DFT results

crystal & space group & functional & remark & energy of mixing ΔE$_{mix}$ (reference states: SrSnS$_{2}$ and SrSnSe$_{2}$, both in space group Cm) [meV atom⁻¹] \\
\hline
SrSnSeS & Cm & HSE06 & doubtful: the cell and its end members may not have kept one structure & 7.660 \\